formula & case & functional & remark & result \\
\hline
amorphous In-Ga-Zn oxide (In:Ga:Zn = 4:2:3) & O atom (bonded to 3 In and 1 Zn at 1.99 to 2.26 Å), defect-free, quenched sample 2 & DFT (r2SCAN) & such values missed their lab check; a learned potential made the glass & oxygen-17 quadrupolar coupling C_Q 2.23 MHz; EFG asymmetry parameter η 0.60 \\
non-crystalline In–Ga–Zn oxide with [In]:[Ga]:[Zn] = 1:1:4 & O atom (bonded to 4 Zn at 1.97 to 2.03 Å), defect-free, quenched sample 3 & DFT (r2SCAN) & such values missed their lab check; a learned potential made the glass & oxygen-17 quadrupolar coupling C_Q -2.88 MHz; EFG asymmetry parameter η 0.26 \\
low-density amorphous structure of InGaZnO$_4$ at 5.24 grams per cubic centimetre & O atom (bonded to 2 In and 1 Ga; 2.86 Å from the defect) at interstitial H (charge -1; as H on metal; nearest metals Ga at 1.6 Å, In at 2.0 Å, Ga at 2.9 Å, Ga at 3.1 Å and Ga at 3.1 Å) & DFT (r2SCAN) & such values missed their lab check; a learned potential made the glass; usually not the lowest form at this charge & oxygen-17 quadrupolar coupling C_Q 4.30 MHz; EFG asymmetry parameter η 0.74 \\
non-crystalline In–Ga–Zn oxide with [In]:[Ga]:[Zn] = 1:3:6 & O atom (bonded to 4 Zn; 3.35 Å from the defect) at an O vacancy holding one H (charge +1; as H on metal; the missing O was bonded to 1 Ga and 3 Zn; nearest metals Zn at 1.8 Å, Zn at 1.9 Å, Zn at 2.3 Å, Ga at 2.8 Å and Zn at 3.3 Å) & HSE06 on r²SCAN geometries & such values missed their lab check; a learned potential made the glass & oxygen-17 quadrupolar coupling C_Q 1.00 MHz \\
amorphous InZnO_x (In/Zn = 5/1) & O atom (bonded to 3 In and 1 Zn; 3.75 Å from the defect) at interstitial H (charge -1; as a hydroxyl; nearest metals In at 2.7 Å, In at 2.8 Å, In at 2.8 Å, In at 2.8 Å and In at 2.9 Å) & DFT (r2SCAN) & such values missed their lab check; a learned potential made the glass; metals trap two of the electrons, and in HSE06 such forms are almost never as stable as charge +1; includes a lasting rearrangement of the glass; the sign means little, as η is near 1 & oxygen-17 quadrupolar coupling C_Q 3.34 MHz; EFG asymmetry parameter η 0.97 \\
amorphous InGaO_x (In/Ga = 3/1) & O atom (bonded to 3 In at 2.04 to 2.21 Å), defect-free, quenched sample 1 & DFT (r2SCAN) & such values missed their lab check; a learned potential made the glass & oxygen-17 quadrupolar coupling C_Q -1.81 MHz; EFG asymmetry parameter η 0.86 \\
amorphous In-Ga-Zn oxide (In:Ga:Zn = 2:2:1) & O atom (bonded to 2 In, 1 Ga and 1 Zn at 1.91 to 2.54 Å), defect-free, quenched sample 3 & DFT (r2SCAN) & such values missed their lab check; a learned potential made the glass & oxygen-17 quadrupolar coupling C_Q 3.87 MHz; EFG asymmetry parameter η 0.25 \\
amorphous InGaO_x (In/Ga = 2/1) & O atom (bonded to 2 In and 2 Ga; 3.59 Å from the defect) at an O vacancy holding one H (charge +1; as H on metal; the missing O was bonded to 3 In and 1 Ga; nearest metals In at 2.1 Å, Ga at 2.1 Å, In at 2.4 Å, In at 2.6 Å and In at 3.3 Å) & DFT (r2SCAN) & such values missed their lab check; a learned potential made the glass & oxygen-17 quadrupolar coupling C_Q 3.86 MHz; EFG asymmetry parameter η 0.71 \\
non-crystalline In–Ga–Zn oxide with [In]:[Ga]:[Zn] = 4:1:1 & O atom (bonded to 3 In and 1 Ga at 1.98 to 2.43 Å), defect-free, quenched sample 3 & r²SCAN with semicore states & such values missed their lab check; a learned potential made the glass; the sign means little, as η is near 1 & oxygen-17 quadrupolar coupling C_Q -1.47 MHz \\
amorphous In-Ga-Zn oxide (In:Ga:Zn = 10:1:1) & O atom (bonded to 4 In at 2.11 to 2.57 Å), defect-free, quenched sample 1 & DFT (r2SCAN) & such values missed their lab check; a learned potential made the glass & oxygen-17 quadrupolar coupling C_Q 1.99 MHz; EFG asymmetry parameter η 0.66 \\
amorphous In-Ga-Zn oxide (In:Ga:Zn = 2:1:3) & O atom (bonded to 1 In and 3 Zn; 2.61 Å from the defect) at an O vacancy holding two H (charge 0; as two H on metals; the missing O was bonded to 1 In, 1 Ga and 2 Zn; nearest metals Ga at 1.9 Å, Zn at 2.1 Å, Zn at 2.1 Å, In at 2.4 Å and Zn at 3.3 Å) & DFT (r2SCAN) & such values missed their lab check; a learned potential made the glass & oxygen-17 quadrupolar coupling C_Q 1.58 MHz; EFG asymmetry parameter η 0.37 \\
amorphous InZnO_x (In/Zn = 1/1) & O atom (bonded to 3 In and 1 Zn; 3.18 Å from the defect) at an O vacancy holding one H (charge +1; as H on metal; the missing O was bonded to 3 In and 1 Zn; nearest metals Zn at 1.9 Å, In at 2.2 Å, In at 2.6 Å, In at 2.7 Å and Zn at 2.7 Å) & LAK on r²SCAN geometries & such values missed their lab check; a learned potential made the glass; the sign means little, as η is near 1 & oxygen-17 quadrupolar coupling C_Q 1.87 MHz \\
non-crystalline In–Ga–Zn oxide with [In]:[Ga]:[Zn] = 1:1:2 & O atom (bonded to 1 In, 1 Ga and 2 Zn; 3.71 Å from the defect) at interstitial H (charge -1; as H on metal; nearest metals Zn at 1.7 Å, Zn at 1.7 Å, Zn at 2.7 Å, In at 2.9 Å and Zn at 3.0 Å) & HSE06 on r²SCAN geometries & such values missed their lab check; a learned potential made the glass; usually not the lowest form at this charge & oxygen-17 quadrupolar coupling C_Q -2.50 MHz \\
amorphous In-Ga-Zn oxide (In:Ga:Zn = 1:3:2) & O atom (bonded to 2 In, 1 Ga and 1 Zn; 2.94 Å from the defect) at an O vacancy holding one H (charge +1; as H on metal; the missing O was bonded to 1 In, 1 Ga and 2 Zn; nearest metals Ga at 1.8 Å, Zn at 1.9 Å, In at 2.4 Å, Zn at 2.6 Å and Ga at 3.6 Å) & DFT (r2SCAN) & such values missed their lab check; a learned potential made the glass; the sign means little, as η is near 1 & oxygen-17 quadrupolar coupling C_Q -2.95 MHz; EFG asymmetry parameter η 0.91 \\
amorphous GaZnO_x (Ga/Zn = 1/2) & O atom (bonded to 3 Ga; 2.86 Å from the defect) at an O vacancy (charge 0; the missing O was bonded to 2 Ga and 1 Zn; nearest metals Ga at 1.6 Å, Ga at 1.6 Å, Zn at 2.9 Å, Zn at 3.4 Å and Zn at 3.4 Å) & LAK on r²SCAN geometries & such values missed their lab check; a learned potential made the glass; includes a lasting rearrangement of the glass & oxygen-17 quadrupolar coupling C_Q 4.70 MHz \\
amorphous In-Ga-Zn oxide (In:Ga:Zn = 1:2:1) & O atom (bonded to 1 In, 1 Ga and 1 Zn at 1.82 to 2.20 Å), defect-free, quenched sample 2 & r²SCAN with semicore states & such values missed their lab check; a learned potential made the glass & oxygen-17 quadrupolar coupling C_Q 5.23 MHz \\
non-crystalline In–Ga–Zn oxide with [In]:[Ga]:[Zn] = 2:1:1 & O atom (bonded to 1 In, 1 Ga and 2 Zn at 1.97 to 2.25 Å), defect-free, quenched sample 7 & HSE06 on r²SCAN geometries & such values missed their lab check; a learned potential made the glass; the sign means little, as η is near 1 & oxygen-17 quadrupolar coupling C_Q -2.52 MHz \\
amorphous InGaO_x (In/Ga = 1/5) & O atom (bonded to 3 Ga; 3.36 Å from the defect) at interstitial H (charge -1; as H on metal; nearest metals Ga at 1.7 Å, In at 2.0 Å, Ga at 3.1 Å, Ga at 3.2 Å and Ga at 3.2 Å) & LAK on r²SCAN geometries & such values missed their lab check; a learned potential made the glass; usually not the lowest form at this charge; includes a lasting rearrangement of the glass & oxygen-17 quadrupolar coupling C_Q 4.26 MHz \\
amorphous InGaO_x (In/Ga = 1/1) & O atom (bonded to 2 In and 1 Ga at 1.86 to 2.18 Å), defect-free, quenched sample 3 & LAK on r²SCAN geometries & such values missed their lab check; a learned potential made the glass & oxygen-17 quadrupolar coupling C_Q 5.57 MHz \\
non-crystalline In–Ga–Zn oxide with [In]:[Ga]:[Zn] = 5:1:6 & O atom (bonded to 1 In and 3 Zn; 2.53 Å from the defect) at an O vacancy (charge +2; the missing O was bonded to 1 In and 3 Zn; nearest metals Zn at 2.0 Å, In at 2.3 Å, Zn at 2.4 Å, Zn at 2.5 Å and In at 3.6 Å) & DFT (r2SCAN) & such values missed their lab check; a learned potential made the glass & oxygen-17 quadrupolar coupling C_Q 4.00 MHz; EFG asymmetry parameter η 0.25 \\
amorphous InZnO_x (In/Zn = 1/5) & O atom (bonded to 4 Zn; 3.86 Å from the defect) at interstitial H (charge -1; as a hydroxyl; nearest metals Zn at 2.3 Å, Zn at 2.4 Å, Zn at 2.4 Å, Zn at 2.5 Å and In at 2.8 Å) & DFT (r2SCAN) & such values missed their lab check; a learned potential made the glass; it may ionize in a larger cell; metals trap two of the electrons, and in HSE06 such forms are almost never as stable as charge +1 & oxygen-17 quadrupolar coupling C_Q 2.52 MHz; EFG asymmetry parameter η 0.88 \\
non-crystalline In–Ga–Zn oxide with [In]:[Ga]:[Zn] = 1:4:1 & O atom (bonded to 1 In and 2 Ga; 3.65 Å from the defect) at interstitial H (charge +1; as a hydroxyl; nearest metals Ga at 2.5 Å, In at 2.7 Å, Ga at 2.8 Å, In at 3.1 Å and Ga at 3.2 Å) & HSE06 on r²SCAN geometries & such values missed their lab check; a learned potential made the glass & oxygen-17 quadrupolar coupling C_Q 2.71 MHz \\
amorphous InGaO_x (In/Ga = 1/2) & O atom (bonded to 1 In and 2 Ga; 2.72 Å from the defect) at an O vacancy holding two H (charge +2; as one H on metal and a hydroxyl; the missing O was bonded to 4 Ga; nearest metals Ga at 1.8 Å, Ga at 2.0 Å, Ga at 2.2 Å, Ga at 2.2 Å and Ga at 3.3 Å) & DFT (r2SCAN) & such values missed their lab check; a learned potential made the glass & oxygen-17 quadrupolar coupling C_Q 4.88 MHz; EFG asymmetry parameter η 0.59 \\
glassy Ga$_2$O$_3$ & O atom (bonded to 3 Ga; 3.03 Å from the defect) at interstitial H (charge +1; as a hydroxyl; nearest metals Ga at 2.4 Å, Ga at 2.5 Å, Ga at 2.5 Å, Ga at 2.7 Å and Ga at 2.8 Å) & DFT (r2SCAN) & such values missed their lab check; a learned potential made the glass & oxygen-17 quadrupolar coupling C_Q 5.65 MHz; EFG asymmetry parameter η 0.24 \\
amorphous Ga-Zn oxide (Ga:Zn = 5:1) & O atom (bonded to 3 Ga at 1.84 to 1.88 Å) (the higher in coupling of 2 such), defect-free, quenched sample 1 & HSE06 on r²SCAN geometries & such values missed their lab check; a learned potential made the glass & oxygen-17 quadrupolar coupling C_Q 6.50 MHz \\
non-crystalline In–Ga–Zn oxide with [In]:[Ga]:[Zn] = 3:1:1 & O atom (bonded to 3 In and 1 Ga; 3.31 Å from the defect) at an O vacancy (charge 0; the missing O was bonded to 2 In and 2 Zn; nearest metals In at 1.8 Å, Zn at 2.0 Å, Zn at 2.1 Å, In at 2.4 Å and Zn at 3.2 Å) & DFT (r2SCAN) & such values missed their lab check; a learned potential made the glass & oxygen-17 quadrupolar coupling C_Q -1.19 MHz; EFG asymmetry parameter η 0.87 \\